Compound	Case	Functional	Remark	Result
a-La2Hf2O7	reaction Hf-O + HF → Hf-F + H-O of one molecule with one Hf-O bond, at one 2.3 Å bond picked as typical, with the attacked Hf bonded to 7 O, and the leaving O to 3 Hf and 2 La at angles of 80°, 93°, 99° and 159° to the bond, before the molecule comes	r²SCAN+rVV10	a learned potential made the glass	Bader charge of the attacked Hf 2.62 e; Bader charge of the leaving O -1.37 e
amorphous Hf2Si2O5N2	reaction Hf-O + HBr → Hf-Br + H-O of one molecule with one Hf-O bond, at one 2.27 Å bond picked as typical, with the attacked Hf bonded to 5 O and 2 N, and the leaving O to 3 Hf at angles of 101° and 106° to the bond, in the product	r²SCAN+rVV10	a learned potential made the glass; other bonds change too; the molecule falls apart with no barrier; the attacked bond doesn't fully break	Bader charge of the attacked Hf 2.53 e; Bader charge of the leaving O -1.35 e; Bader charge of the molecule's Br -0.61 e; Bader charge of the transferred H 0.66 e
a-HfAl2O5	reaction Hf-O + NH3 → Hf-NH2 + H-O of one molecule with one Hf-O bond, at one 1.95 Å bond picked for a low transition state, with the attacked Hf bonded to 6 O, and the leaving O to 1 Al and 1 Hf at an angle of 161° to the bond, in the product	r²SCAN+rVV10	a learned potential made the glass; other bonds change too; the attacked bond doesn't fully break	Bader charge of the attacked Hf 2.63 e; Bader charge of the leaving O -1.37 e; Bader charge of the molecule's N -1.60 e; Bader charge of the transferred H 0.61 e